First-principles data

Q: What does r2SCAN+rVV10 give for an YZn (110)/Mg₃Nb₆O₁₁ (112̄0) junction?
A: The minimum atom–atom distance between film and substrate is 2.09 Å and the interface dipole potential is 0.05 eV.

Task: estimate the r2SCAN+rVV10 result for I4/m Zr5Te4(110) on P-3m1 Mg3Sb2(0001).
Answer: minimum atom–atom distance between film and substrate 2.85 Å and interface dipole potential 0.28 eV

Task: estimate the r2SCAN+rVV10 result for a V₃B₄ (001)/CoO (100) junction.
Answer: minimum atom–atom distance between film and substrate 1.89 Å

Task: estimate the r2SCAN+rVV10 result for a Ta₂N (0001)/La₂Si₂O₇ (001) junction.
Answer: minimum atom–atom distance between film and substrate 2.05 Å and interface dipole potential 1.97 eV

Q: What does r2SCAN+rVV10 give for a MnSb (101̄1)/Nd₂O₂Te (101) junction?
A: The minimum atom–atom distance between film and substrate is 2.00 Å and the interface dipole potential is 1.95 eV.

Q: What does r2SCAN+rVV10 give for a ZrSi₂ (001)/BaMg₂As₂ (101̄1) junction?
A: The minimum atom–atom distance between film and substrate is 2.64 Å and the interface dipole potential is 1.00 eV.

Q: What does r2SCAN+rVV10 give for a ZrMo₂ (100)/YTaO₄ (001) junction?
A: The minimum atom–atom distance between film and substrate is 2.13 Å and the interface dipole potential is -0.62 eV.

Q: What does r2SCAN+rVV10 give for a LaS (100)/SrZn₂As₂ (101̄1) junction?
A: The minimum atom–atom distance between film and substrate is 2.59 Å and the interface dipole potential is -0.93 eV.

Q: What does r2SCAN+rVV10 give for I-4 Ni3P(100) on Fm-3m ScN(100)?
A: The minimum atom–atom distance between film and substrate is 1.91 Å and the interface dipole potential is 1.35 eV.

Task: estimate the r2SCAN+rVV10 result for a Ti₂AlC (0001)/Cu₂CdGeSe₄ (103) junction.
Answer: minimum atom–atom distance between film and substrate 2.48 Å and interface dipole potential -0.38 eV

Q: What does r2SCAN+rVV10 give for Fdd2 TiP2S6(100) on I-4 Cu2ZnSnS4(100)?
A: The minimum atom–atom distance between film and substrate is 2.19 Å.

Q: What does r2SCAN+rVV10 give for a SrMg₂As₂ (0001)/rhombohedral LaAlO₃ (011̄2) junction?
A: The minimum atom–atom distance between film and substrate is 1.91 Å.

Task: estimate the r2SCAN+rVV10 result for a SrPd₂ (110)/Sr₂Ta₂O₇ (010) junction.
Answer: minimum atom–atom distance between film and substrate 2.57 Å and interface dipole potential -0.29 eV

Q: What does r2SCAN+rVV10 give for a ScAl₃N₄ (010) [wurtzite (11-20)]/Si (111) junction?
A: The minimum atom–atom distance between film and substrate is 1.78 Å.

Q: What does r2SCAN+rVV10 give for Fm-3m PtSn2(110) on P42/mmc PtS(110)?
A: The minimum atom–atom distance between film and substrate is 2.57 Å and the interface dipole potential is -0.90 eV.

Q: What does r2SCAN+rVV10 give for a Zr (101̄1)/TlBiTe₂ (011̄2) junction?
A: The minimum atom–atom distance between film and substrate is 2.85 Å and the interface dipole potential is -1.07 eV.